Relaxed structures from a DFT study of these cases:
- tricarbonyl(trimethylenemethane)ruthenium adsorbed on a full inhibitor layer of octylphosphonic acid (bound by OctPO3H2 + OH* → PC8H18O3* + H2O; 4.1 per nm²) on amorphous SiO2 with 4.1 OH per nm²
- the reaction [C8H18O3P]* + Ru(tmm)(CO)3 → [C8H18O3P]Ru(tmm)(CO)2* + CO (Ru(tmm)(CO)3 = tricarbonyl(trimethylenemethane)ruthenium) at a full inhibitor layer of octylphosphonic acid (bound by OctPO3H2 + OH* → PC8H18O3* + H2O; 4.1 per nm²) on amorphous SiO2 with 4.1 OH per nm²
- the reaction Ru(tmm)(CO)3 → Ru(tmm)(CO)2* + CO (Ru(tmm)(CO)3 = tricarbonyl(trimethylenemethane)ruthenium) at a full inhibitor layer of octylphosphonic acid (bound by OctPO3H2 + OH* → PC8H18O3* + H2O; 4.1 per nm²) on amorphous SiO2 with 4.1 OH per nm²
- tricarbonyl(trimethylenemethane)ruthenium adsorbed on a full inhibitor layer of octylphosphonic acid (bound by OctPO3H2 + OH* → PC8H18O3* + H2O; 4.1 per nm²), less one molecule per cell, on amorphous SiO2 with 4.1 OH per nm²
- the reaction O-H* + Ru(tmm)(CO)3 → O-Ru(CO)3(tmm·H)* (Ru(tmm)(CO)3 = tricarbonyl(trimethylenemethane)ruthenium) at a full inhibitor layer of octylphosphonic acid (bound by OctPO3H2 + OH* → PC8H18O3* + H2O; 4.1 per nm²), less one molecule per cell, on amorphous SiO2 with 4.1 OH per nm²
- the reaction [C8H18O3P]* + Ru(tmm)(CO)3 → [C8H18O3P]Ru(tmm)(CO)2* + CO (Ru(tmm)(CO)3 = tricarbonyl(trimethylenemethane)ruthenium) at a full inhibitor layer of octylphosphonic acid (bound by OctPO3H2 + OH* → PC8H18O3* + H2O; 4.1 per nm²), less one molecule per cell, on amorphous SiO2 with 4.1 OH per nm²
- the reaction Ru(tmm)(CO)3 → Ru(tmm)(CO)2* + CO (Ru(tmm)(CO)3 = tricarbonyl(trimethylenemethane)ruthenium) at a full inhibitor layer of octylphosphonic acid (bound by OctPO3H2 + OH* → PC8H18O3* + H2O; 4.1 per nm²), less one molecule per cell, on amorphous SiO2 with 4.1 OH per nm²

They can include metastable forms and reference structures, such as a clean host or a free molecule. Learned potentials proposed many of the starting structures, and made any amorphous part.

A slab (C47H103O73P5RuSi29), relaxed in r2SCAN+rVV10 with the first 34 atoms held:
258
Lattice="12.0481 0 0 -0.1842 12.0409 0 0 0 35" pbc="T T F"
H 6.495 8.504 6
H 1.397 2.37 6.221
H 5.891 4.253 6.189
H 11.44 11.547 6.236
O 0.269 11.591 6.618
O 0.771 2.226 6.933
O 8.161 3.645 7.092
H 10.633 4.226 7.212
Si 6.606 3.958 7.436
Si 6.571 8.685 7.449
Si 0.771 0.764 7.654
O 7.192 10.182 7.743
H 2.94 4.14 7.884
Si 9.444 3.98 8.027
O 5.941 2.668 8.147
O 7.549 7.546 8.092
O 5.076 8.57 8.086
O 2.237 0.405 8.21
O 6.488 5.182 8.481
O 9.145 0.083 8.704
O 11.695 0.874 8.784
O 9.067 5.368 8.81
O 3.884 10.753 8.875
O 9.703 2.679 8.951
Si 7.654 6.183 8.968
Si 7.948 10.878 9.001
Si 3.326 0.06 9.346
Si 10.2 1.178 9.301
Si 4.285 9.267 9.312
O 8.806 9.659 9.647
O 2.968 8.441 9.835
O 6.863 11.426 10.101
O 5.329 9.28 10.562
O 2.308 11.819 10.685
Si 2.996 4.288 9.326
O 2.956 5.881 9.475
O 4.472 1.169 9.665
Si 5.361 2.527 9.684
O 4.375 3.76 9.978
O 1.792 3.544 10.118
O 7.336 6.434 10.54
Si 2.833 7.024 10.578
O 10.28 1.073 10.906
O 6.474 2.651 10.891
Si 9.218 9.469 11.202
O 1.384 6.843 11.284
O 10.72 9.98 11.415
O 11.702 3.234 11.496
Si 1.27 3.295 11.634
O 4.134 7.015 11.563
O 8.998 7.973 11.741
Si 7.112 11.461 11.7
O 8.996 3.172 11.754
Si 10.409 2.36 11.893
Si 4.95 8.393 11.904
Si 7.654 7.086 11.984
Si 2.01 0.299 12.132
Si 7.568 2.463 12.088
O 8.253 10.411 12.082
O 7.819 0.867 12.151
O 1.958 1.929 12.216
O 0.319 11.832 12.303
O 6.398 8.012 12.5
O 1.627 4.587 12.566
Si 1.097 6.117 12.713
Si 11.444 10.594 12.716
O 5.857 11.099 12.664
O 3.903 9.206 12.84
O 7.904 6.053 13.186
O 11.6 6.156 13.241
O 0.268 9.35 13.261
O 2.73 11.599 13.271
O 10.66 1.857 13.392
O 7.273 2.819 13.674
O 1.858 7.132 13.745
O 10.386 11.223 13.783
Si 3.306 10.233 13.94
Si 1.079 8.447 14.329
Si 5.906 11.191 14.29
Si 10.372 0.668 14.443
O 4.087 4.594 14.491
O 6.224 0.684 14.669
Si 11.05 6.575 14.73
H 3.171 4.369 14.79
Si 7.875 6.371 14.814
O 9.518 6.963 14.773
O 7.204 10.312 14.804
O 8.83 0.899 14.905
Si 7.439 1.721 14.878
O 6.173 5.864 14.861
O 2.221 9.458 14.88
O 4.549 10.605 14.909
H 3.892 7.475 15.309
O -0.06 7.815 15.307
H 9.895 9.806 15.325
O 7.344 7.887 15.447
O 1.538 4.161 15.472
P 4.919 5.36 15.579
O 11.406 0.732 15.665
O 11.311 5.326 15.76
P 7.667 9.313 15.904
O 8.278 5.22 15.957
H 11.583 1.601 16.076
C 3.927 6.752 16.127
H 2.908 6.368 16.247
C 9.392 9.529 16.251
O 7.222 2.276 16.41
P 0.409 4.429 16.385
H 9.758 8.537 16.505
O 11.655 3.147 16.815
O 5.217 4.468 16.771
H 11.776 10.716 16.852
H 9.395 11.516 17.121
H 4.967 2.933 17.215
H 10.716 3.412 17.192
H 5.409 7.854 17.198
O 6.846 9.588 17.178
H 3.041 9.018 17.252
H 6.651 10.592 17.347
C 4.45 7.384 17.411
C 9.7 10.501 17.388
O 6.375 12.024 17.393
P 8.58 5.05 17.482
P 6.492 1.458 17.581
O 5.024 1.993 17.564
H 6.383 4.784 17.609
H 10.237 6.744 17.563
O 9.441 3.858 17.727
H 1.115 6.284 17.703
C 11.184 10.486 17.742
H 2.964 4.639 17.871
C 0.896 5.231 17.913
C 3.512 8.42 18.037
H 4.652 6.596 18.14
H 8.65 7.363 18.055
H 11.472 9.479 18.068
O 7.199 5.005 18.204
C 9.346 6.524 18.158
H 9.114 10.224 18.272
H 9.216 1.505 18.353
H 4.732 10.145 18.42
H 1.542 11.789 18.434
H 11.382 0.453 18.471
C 2.109 4.539 18.544
H 1.922 3.463 18.631
H 0.033 5.208 18.587
H 2.698 7.898 18.555
C 11.489 11.5 18.831
C 4.237 9.365 19.006
C 7.255 1.929 19.124
H 7.245 3.018 19.197
C 8.672 1.372 19.291
H 5.919 8.046 19.296
C 0.893 11.549 19.285
H 11.496 7.592 19.427
H 8.617 0.294 19.477
H 4.597 5.107 19.611
C 9.749 6.365 19.629
H 3.501 9.886 19.629
H 1.203 10.561 19.646
H 10.851 11.295 19.703
H 10.298 5.427 19.764
H 6.576 1.544 19.894
C 2.475 5.108 19.91
H 2.415 6.204 19.882
H 10.058 8.474 19.899
C 5.274 8.693 19.899
H 6.643 10.343 19.872
H 0.912 1.517 20.022
H 3.346 0.995 20.092
C 10.609 7.54 20.072
H 9.481 3.134 20.205
H 10.498 1.714 20.35
H 3.995 3.624 20.309
C 3.882 4.715 20.344
H 8.853 6.286 20.253
C 1.262 0.542 20.389
C 9.459 2.057 20.404
H 4.783 8.037 20.627
C 6.18 9.682 20.618
H 1.739 4.787 20.659
H 7.756 8.24 20.778
C 2.682 0.705 20.914
H 8.836 10.462 21.133
H 0.601 0.286 21.229
H 6.279 5.743 21.242
H 0.741 8.755 21.299
H 5.594 10.336 21.278
H 2.868 11.78 21.283
C 7.275 8.989 21.419
C 11.056 7.495 21.525
H 11.298 9.619 21.608
H 2.338 2.703 21.672
C 4.252 5.237 21.726
H 11.644 6.587 21.709
C 8.943 1.797 21.812
H 3.926 6.28 21.815
H 7.934 2.213 21.935
H 6.095 4.127 21.896
C 11.869 8.729 21.897
H 8.852 0.716 21.967
C 2.73 1.746 22.026
C 5.746 5.163 22.008
C 8.326 9.948 21.954
H 10.176 7.427 22.177
H 6.823 8.427 22.245
H 3.741 1.923 22.399
H 3.699 4.681 22.495
H 9.081 9.439 22.555
H 7.867 10.713 22.585
H 10.881 2.001 22.715
H 9.915 3.463 22.762
O 3.669 8.819 22.833
H 5.283 0.194 22.902
H 2.107 1.439 22.872
C 9.862 2.375 22.882
H 8.127 6.345 22.88
H 1.442 10.528 23.023
H 11.071 11.334 22.996
C 6.13 5.678 23.388
C 0.188 8.814 23.374
H 8.055 4.688 23.479
H 5.728 6.691 23.519
C 7.636 5.69 23.605
H 0.933 8.046 23.603
H 6.934 0.281 23.704
C 4.256 9.361 23.653
C 5.871 0.101 23.807
C 0.714 10.193 23.773
C 11.655 11.232 23.915
H 11.353 8.581 23.984
H 0.195 0.178 24.154
H 5.647 5.061 24.155
H 3.247 0.064 24.295
C 9.432 2.016 24.3
H 9.354 0.923 24.367
H 8.424 2.409 24.49
H 10.725 4.527 24.627
H 7.906 6.042 24.602
H 1.261 10.121 24.719
H 10.963 10.953 24.713
O 7.869 8.895 24.983
C 6.849 9.414 24.965
Ru 5.167 10.328 25.029
C 5.252 0.367 25.067
H 11.393 2.149 25.166
C 3.698 12.012 25.167
C 10.384 2.512 25.388
C 10.41 4.027 25.546
H 9.42 4.409 25.803
H 3.387 0.037 26.128
H 7.125 0.225 26.15
C 6.056 0.061 26.209
H 10.102 2.058 26.344
H 11.1 4.328 26.336
C 4.468 9.307 26.485
H 5.614 0.135 27.195
O 4.027 8.723 27.365

A slab (C40H97O70P5Si29), relaxed in r2SCAN+rVV10 with the first 34 atoms held:
241
Lattice="12.0481 0 0 -0.1842 12.0409 0 0 0 35" pbc="T T F"
H 6.495 8.504 6
H 1.397 2.37 6.221
H 5.891 4.253 6.189
H 11.44 11.547 6.236
O 0.269 11.591 6.618
O 0.771 2.226 6.933
O 8.161 3.645 7.092
H 10.633 4.226 7.212
Si 6.606 3.958 7.436
Si 6.571 8.685 7.449
Si 0.771 0.764 7.654
O 7.192 10.182 7.743
H 2.94 4.14 7.884
Si 9.444 3.98 8.027
O 5.941 2.668 8.147
O 7.549 7.546 8.092
O 5.076 8.57 8.086
O 2.237 0.405 8.21
O 6.488 5.182 8.481
O 9.145 0.083 8.704
O 11.695 0.874 8.784
O 9.067 5.368 8.81
O 3.884 10.753 8.875
O 9.703 2.679 8.951
Si 7.654 6.183 8.968
Si 7.948 10.878 9.001
Si 3.326 0.06 9.346
Si 10.2 1.178 9.301
Si 4.285 9.267 9.312
O 8.806 9.659 9.647
O 2.968 8.441 9.835
O 6.863 11.426 10.101
O 5.329 9.28 10.562
O 2.308 11.819 10.685
Si 2.995 4.287 9.326
O 2.953 5.88 9.477
O 4.472 1.169 9.666
Si 5.361 2.527 9.685
O 4.375 3.76 9.978
O 1.792 3.541 10.117
O 7.332 6.436 10.538
Si 2.833 7.024 10.579
O 10.279 1.072 10.906
O 6.472 2.649 10.896
Si 9.217 9.467 11.201
O 1.385 6.846 11.288
O 10.72 9.976 11.412
O 11.7 3.233 11.496
Si 1.269 3.294 11.634
O 4.136 7.015 11.562
O 8.997 7.971 11.74
Si 7.111 11.459 11.701
O 8.994 3.171 11.76
Si 10.408 2.359 11.894
Si 4.949 8.394 11.904
Si 7.651 7.086 11.982
Si 2.01 0.298 12.132
Si 7.567 2.459 12.092
O 8.252 10.408 12.082
O 7.819 0.864 12.153
O 1.956 1.928 12.217
O 0.318 11.83 12.299
O 6.398 8.014 12.5
O 1.626 4.586 12.564
Si 1.097 6.116 12.714
Si 11.446 10.59 12.712
O 5.855 11.104 12.666
O 3.899 9.206 12.838
O 7.895 6.048 13.18
O 11.599 6.154 13.24
O 0.273 9.348 13.256
O 2.728 11.598 13.272
O 10.659 1.853 13.391
O 7.275 2.81 13.68
O 1.857 7.127 13.752
O 10.387 11.217 13.778
Si 3.303 10.231 13.941
Si 1.077 8.445 14.329
Si 5.905 11.187 14.293
Si 10.376 0.661 14.44
O 4.058 4.629 14.489
O 6.227 0.677 14.682
Si 11.042 6.576 14.725
H 3.147 4.396 14.795
Si 7.865 6.37 14.806
O 9.509 6.962 14.763
O 7.201 10.306 14.805
O 8.835 0.889 14.906
Si 7.445 1.712 14.885
O 6.161 5.867 14.851
O 2.217 9.458 14.883
O 4.545 10.604 14.91
O -0.068 7.817 15.302
H 9.892 9.784 15.296
H 3.906 7.495 15.36
O 7.337 7.882 15.448
O 1.524 4.169 15.464
P 4.913 5.364 15.578
O 11.416 0.723 15.657
O 11.299 5.333 15.762
O 8.265 5.221 15.947
P 7.669 9.307 15.903
H 11.59 1.595 16.065
C 3.941 6.756 16.163
C 9.398 9.514 16.229
H 2.918 6.38 16.283
O 7.239 2.269 16.417
P 0.393 4.426 16.377
H 9.76 8.521 16.483
O 11.636 3.139 16.788
O 5.217 4.45 16.752
H 11.804 10.669 16.799
H 9.436 11.504 17.09
H 10.699 3.405 17.168
O 6.862 9.586 17.185
H 5.004 2.926 17.253
H 5.431 7.831 17.259
H 3.051 8.99 17.285
C 9.73 10.487 17.358
H 6.677 10.593 17.358
O 6.404 12.021 17.415
P 8.566 5.05 17.471
C 4.467 7.365 17.458
P 6.541 1.455 17.612
O 5.077 2.003 17.64
H 6.372 4.768 17.595
H 10.221 6.745 17.567
O 9.436 3.864 17.708
H 1.108 6.253 17.734
C 11.217 10.45 17.696
H 2.943 4.597 17.855
C 0.88 5.198 17.921
H 8.626 7.366 18.031
H 11.492 9.439 18.019
C 3.525 8.402 18.077
O 7.187 4.991 18.194
C 9.321 6.529 18.151
H 4.656 6.568 18.181
H 9.149 10.221 18.249
H 9.257 1.41 18.253
H 11.468 0.417 18.419
H 4.774 10.107 18.434
H 1.607 11.705 18.36
C 2.089 4.479 18.528
H 1.897 3.401 18.577
H 0.018 5.166 18.596
H 2.712 7.881 18.599
C 11.553 11.459 18.78
C 4.239 9.364 19.032
C 7.362 1.913 19.13
C 8.78 1.339 19.234
H 7.365 3.001 19.204
C 0.963 11.468 19.217
H 11.419 7.65 19.427
H 5.878 8.022 19.449
H 8.723 0.274 19.479
H 4.578 4.999 19.55
H 1.251 10.463 19.55
C 9.701 6.384 19.629
H 3.494 9.928 19.601
H 10.919 11.271 19.659
H 10.263 5.456 19.78
H 6.709 1.534 19.925
C 2.469 4.996 19.911
H 2.403 6.092 19.923
H 9.967 8.499 19.915
H 6.619 10.34 19.949
H 3.471 0.844 19.998
H 1.065 1.422 20.015
H 9.656 3.136 19.988
C 5.226 8.711 19.996
H 10.7 1.737 20.078
C 10.538 7.575 20.078
C 9.669 2.071 20.234
H 3.997 3.503 20.235
H 8.796 6.296 20.238
C 1.389 0.425 20.343
C 3.887 4.593 20.297
H 1.748 4.64 20.66
H 4.69 8.1 20.735
C 6.117 9.722 20.707
C 2.832 0.511 20.824
H 7.698 8.306 21
H 6.293 5.68 21.126
H 3 11.551 21.099
H 0.743 0.166 21.193
H 0.629 8.852 21.25
H 5.509 10.413 21.306
H 8.734 10.543 21.375
C 11.002 7.527 21.525
C 7.167 9.062 21.592
C 9.339 1.889 21.709
H 6.186 4.024 21.688
C 4.308 5.083 21.675
H 11.614 6.63 21.688
H 11.179 9.652 21.68
H 2.576 2.436 21.787
H 3.963 6.117 21.811
H 8.334 2.273 21.932
C 5.815 5.04 21.88
C 11.795 8.773 21.9
H 9.327 0.822 21.964
C 2.977 1.445 22.018
H 10.135 7.432 22.191
C 8.171 10.048 22.173
H 4.02 1.571 22.317
H 11.367 2.229 22.321
H 10.369 3.671 22.308
H 6.669 8.514 22.401
H 3.808 4.492 22.452
C 10.367 2.607 22.577
H 8.161 6.335 22.722
H 8.891 9.557 22.833
H 7.669 10.83 22.751
H 2.425 1.063 22.881
H 1.549 10.455 23.027
H 11.245 11.424 22.981
H 8.239 4.627 23.148
C 6.25 5.483 23.27
C 7.763 5.578 23.403
C 0.198 8.809 23.356
H 5.799 6.457 23.494
H 0.93 8.012 23.523
H 11.745 4.802 23.695
C 0.795 10.156 23.766
C 11.797 11.257 23.91
H 5.85 4.785 24.015
H 11.392 8.584 24.008
C 10.151 2.446 24.077
H 0.389 0.168 24.192
H 10.07 1.379 24.311
H 9.19 2.894 24.362
H 8.07 5.844 24.416
H 0.163 2.558 24.687
C 11.436 4.566 24.716
H 1.325 10.044 24.716
H 11.067 10.998 24.682
C 11.266 3.064 24.921
H 10.5 5.097 24.907
H 0.144 4.973 25.39
H 11.066 2.862 25.979

A slab (C40H97O70P5Si29), relaxed in r2SCAN+rVV10 with the first 34 atoms held:
241
Lattice="12.0481 0 0 -0.1842 12.0409 0 0 0 35" pbc="T T F"
H 6.495 8.504 6
H 1.397 2.37 6.221
H 5.891 4.253 6.189
H 11.44 11.547 6.236
O 0.269 11.591 6.618
O 0.771 2.226 6.933
O 8.161 3.645 7.092
H 10.633 4.226 7.212
Si 6.606 3.958 7.436
Si 6.571 8.685 7.449
Si 0.771 0.764 7.654
O 7.192 10.182 7.743
H 2.94 4.14 7.884
Si 9.444 3.98 8.027
O 5.941 2.668 8.147
O 7.549 7.546 8.092
O 5.076 8.57 8.086
O 2.237 0.405 8.21
O 6.488 5.182 8.481
O 9.145 0.083 8.704
O 11.695 0.874 8.784
O 9.067 5.368 8.81
O 3.884 10.753 8.875
O 9.703 2.679 8.951
Si 7.654 6.183 8.968
Si 7.948 10.878 9.001
Si 3.326 0.06 9.346
Si 10.2 1.178 9.301
Si 4.285 9.267 9.312
O 8.806 9.659 9.647
O 2.968 8.441 9.835
O 6.863 11.426 10.101
O 5.329 9.28 10.562
O 2.308 11.819 10.685
Si 2.999 4.289 9.325
O 2.962 5.882 9.477
O 4.472 1.168 9.665
Si 5.362 2.526 9.683
O 4.376 3.759 9.979
O 1.792 3.545 10.111
O 7.339 6.431 10.545
Si 2.831 7.025 10.578
O 10.28 1.08 10.909
O 6.475 2.647 10.891
Si 9.217 9.464 11.198
O 1.377 6.843 11.276
O 10.725 9.965 11.388
O 11.698 3.248 11.482
Si 1.266 3.302 11.626
O 4.128 7.02 11.568
O 8.997 7.971 11.744
Si 7.107 11.451 11.703
O 8.993 3.165 11.773
Si 10.415 2.368 11.898
Si 4.945 8.397 11.907
Si 7.652 7.085 11.992
Si 2.003 0.306 12.124
Si 7.563 2.453 12.092
O 8.251 10.402 12.082
O 7.812 0.857 12.153
O 1.95 1.935 12.211
O 0.315 11.833 12.27
O 6.392 8.008 12.505
O 1.63 4.591 12.558
Si 1.095 6.119 12.706
Si 11.438 10.6 12.684
O 5.851 11.076 12.661
O 3.895 9.212 12.843
O 7.915 6.069 13.205
O 11.604 6.147 13.248
O 0.245 9.358 13.264
O 2.709 11.605 13.268
O 10.7 1.884 13.401
O 7.249 2.807 13.675
O 1.856 7.141 13.733
O 10.363 11.257 13.705
Si 3.281 10.24 13.937
Si 1.068 8.45 14.319
Si 5.884 11.151 14.29
Si 10.389 0.673 14.421
O 4.089 4.675 14.411
O 6.257 0.638 14.659
H 3.183 4.415 14.706
Si 11.066 6.559 14.745
Si 7.905 6.359 14.84
O 9.538 6.952 14.804
O 7.1 10.18 14.809
O 8.851 0.923 14.894
Si 7.439 1.705 14.873
O 6.187 5.904 14.882
O 2.2 9.464 14.878
O 4.506 10.627 14.915
H 9.854 9.396 15.119
H 3.884 7.49 15.341
O -0.052 7.807 15.308
O 1.562 4.156 15.449
P 4.917 5.374 15.547
O 7.429 7.835 15.61
O 11.402 0.637 15.666
O 11.332 5.307 15.767
H 9.268 10.881 15.84
O 8.303 5.141 15.911
P 7.697 9.302 15.951
C 9.39 9.811 16.011
H 11.613 1.485 16.102
C 3.937 6.752 16.144
H 2.92 6.366 16.277
O 7.186 2.232 16.412
P 0.43 4.394 16.366
O 5.183 4.414 16.692
O 11.681 3.099 16.765
H 11.28 9.967 16.897
H 4.839 2.838 17.027
H 10.731 3.335 17.129
H 5.425 7.86 17.204
C 10.287 9.662 17.237
O 4.881 1.882 17.322
H 3.039 8.972 17.309
O 6.966 9.597 17.272
P 8.568 4.917 17.438
C 4.48 7.367 17.428
H 6.706 10.598 17.399
O 6.316 11.976 17.366
P 6.36 1.41 17.514
H 6.358 4.673 17.522
H 10.382 8.624 17.549
H 10.227 6.581 17.59
O 9.421 3.712 17.653
H 1.119 6.225 17.73
H 2.992 4.607 17.831
C 0.917 5.163 17.913
H 9.599 11.535 18.03
O 7.173 4.874 18.13
H 4.713 6.571 18.142
H 8.658 7.204 18.12
C 3.531 8.373 18.082
H 0.571 11.291 18.124
C 9.34 6.349 18.183
C 9.878 10.545 18.409
H 1.973 3.386 18.543
C 2.144 4.467 18.505
H 4.742 10.103 18.475
H 0.062 5.109 18.595
H 2.733 7.826 18.602
H 8.995 1.695 18.705
H 11.931 0.59 18.84
H 8.983 10.135 18.89
H 2.995 0.315 19.01
C 0.089 11.627 19.049
C 6.895 1.936 19.129
C 4.245 9.32 19.055
H 6.787 3.02 19.185
H 5.976 8.071 19.334
H 11.419 7.405 19.356
C 10.994 10.696 19.438
C 8.307 1.51 19.532
H 4.629 4.866 19.53
C 9.759 6.086 19.636
H 8.323 0.435 19.739
H 10.269 5.119 19.69
H 11.417 9.712 19.66
H 3.5 9.834 19.673
H 6.148 1.502 19.803
H 2.089 1.604 19.771
C 2.472 0.59 19.932
C 2.52 4.977 19.891
H 2.474 6.074 19.904
C 5.281 8.65 19.951
C 10.685 7.185 20.143
H 6.474 10.428 20.098
H 10.863 2.213 20.207
C 1.117 11.69 20.172
H 3.976 3.446 20.315
C 3.92 4.542 20.301
H 8.872 5.998 20.272
H 10.115 8.109 20.286
H 1.5 10.678 20.359
H 10.568 11.053 20.382
H 8.664 3.364 20.546
H 1.786 4.634 20.632
H 4.797 7.927 20.62
C 8.789 2.293 20.748
H 7.884 8.45 20.706
H 1.064 8.082 20.833
C 6.104 9.638 20.767
H 4.262 1.29 20.967
C 3.438 0.587 21.109
C 10.245 2.016 21.093
H 6.421 5.389 21.115
H 0.609 11.989 21.098
H 10.371 0.95 21.321
H 11.953 5.878 21.276
H 3.685 11.635 21.255
C 11.456 6.846 21.411
C 7.289 8.979 21.461
H 5.473 10.14 21.511
H 8.555 10.735 21.529
H 8.152 2.067 21.613
C 4.364 5.102 21.646
H 0.791 2.561 21.746
H 4.146 6.177 21.677
C 0.459 7.903 21.734
H 6.092 3.827 21.836
C 5.848 4.895 21.911
H 2.925 0.861 22.034
H 10.691 3.909 22.013
H -0.037 8.855 21.955
H 6.925 8.208 22.15
H 3.077 8.648 22.158
C 8.173 9.968 22.208
C 10.765 2.842 22.261
H 10.77 6.722 22.259
H 3.773 4.654 22.454
C 0.153 2.502 22.638
H 1.827 6.531 22.643
H 8.329 5.926 22.699
H 9.032 9.476 22.672
C 1.396 7.513 22.87
H 1.412 10.372 22.898
H 0.199 1.456 22.969
H 7.614 10.479 22.996
H 10.119 2.691 23.134
C 2.529 8.512 23.099
C 6.3 5.423 23.266
H 2.801 2.889 23.352
H 8.153 4.301 23.353
H 0.778 4.429 23.353
H 5.975 6.465 23.369
C 7.807 5.333 23.455
C 2.061 9.868 23.615
C 0.727 3.399 23.726
H 0.822 7.39 23.798
H 3.245 8.082 23.808
H 2.907 10.532 23.807
H 5.788 4.867 24.059
C 2.104 2.947 24.192
H 8.119 5.696 24.436
H 2.056 1.953 24.642
H 0.038 3.421 24.578
H 1.505 9.756 24.55
H 2.528 3.63 24.931
